First-principles data

formula & space group & method & result \\
\hline
FeRhO3 & P63/mmc, No. 194 & r²SCAN+U & net magnetic moment 0.0 μB/atom \\
V2P & Amm2, No. 38 & DFT (r2SCAN) & bulk modulus 218 GPa \\
NiIrSbO6(110) & P42nm, No. 102 & r²SCAN+U & ionization energy 6.7 eV \\
AgRuO(PO4) & P212121, No. 19 & HSE06+D3 & largest atomic moment 0.90 μB; magnetisation 0.00 T; lead of parallel spins over the best other order -190 meV per magnetic atom \\
Cr6TeO12 & R-3, No. 148 & DFT (r2SCAN) & largest atomic moment 2.20 μB; magnetisation 0.84 T; size of the spin polarisation at Fermi level 100 %; lead of parallel spins over the best other order 30 meV per magnetic atom \\
Au2Ga2SiO4 & P1 & DFT (r2SCAN) & calculated band gap 0.0 eV \\
Mn6AlSi & P4/mmm, No. 123 & the RPA on formation and cohesion (on r²SCAN's orbitals) & cohesive energy by the RPA 3.03 eV per atom \\
BaLa2MoO6 & P21, No. 4 & DFT (r2SCAN) & formation energy -3.0 eV/atom \\
Sc5Ge2 & P-1 & DFT (r2SCAN) & formation energy -0.7 eV/atom \\
Cu3PS4 & Pmn21, No. 31 & DFT (r2SCAN) & density 4.24 g/cm³; energy above competing phases -64 meV/atom; cohesive energy 3.73 eV/atom \\
IrWO5 & Cc, No. 9 & r²SCAN+rVV10 & density 9.57 g/cm³; energy above competing phases 54 meV/atom; cohesive energy 6.02 eV/atom; states at Fermi level 0.25 per eV per atom \\
LaGaTe3 & P-1 & r²SCAN+rVV10 & formation energy -1.1 eV/atom \\